Calculated properties

crystal; space group; case; method; remark; result
TaC; Fm-3m; Ir dissolved, rich limits set by the pure elements or spontaneous vacancies, ignoring other compounds; r2SCAN; this method missed its lab check; "equilibrium activation energy for diffusion by the Ta vacancy mechanism, relative to its most stable site (Ta-rich limit) 6.91 eV; Ta-rich equilibrium activation enthalpy of diffusion via V_C, with its most stable site as the zero of energy 3.77 eV; C-rich equilibrium activation enthalpy of diffusion via V_Ta, with its most stable site as the zero of energy 6.28 eV; equilibrium activation energy for diffusion by the C vacancy mechanism, relative to its most stable site (C-rich limit) 5.66 eV"
Ta2C; P-3m1; Sc dissolved, rich limits set by the pure elements or spontaneous vacancies, ignoring other compounds; r2SCAN; this method missed its lab check; "equilibrium activation energy for diffusion by the Ta vacancy mechanism, relative to its most stable site (Ta-rich limit) 8.68 eV; C-rich equilibrium activation enthalpy of diffusion via V_Ta, with its most stable site as the zero of energy 7.58 eV"